DFT results

At the r²SCAN molecular dynamics level, the recoil ejection of O from the surface of clean m-ZrO2(-111) (outermost O atom with 2 O-Zr bonds to the surface, 10.6 eV recoil along the outward surface normal, 1.33 nm² cell, 0 K, single trajectory) shows a kinetic energy of the O along the normal (at 56.7 fs) of 1.30 eV and a kinetic energy of the O along the normal (at 69.41 fs) of 1.10 eV.
At the r²SCAN molecular dynamics level, the recoil ejection of O from the surface of α-cristobalite SiO2(101) with 4.9 single silanols per nm² (T = 0 K, cell area A = 1.63 nm², E_recoil = 12.07 eV, outward and ⊥ surface, O bound to 2 substrate Si atoms, height −1.50 Å relative to the topmost atom, single trajectory) shows a kinetic energy of the O along the normal (at 74.07 fs) of 0.40 eV and a kinetic energy of the O along the normal (at 98.07 fs) of 0.35 eV.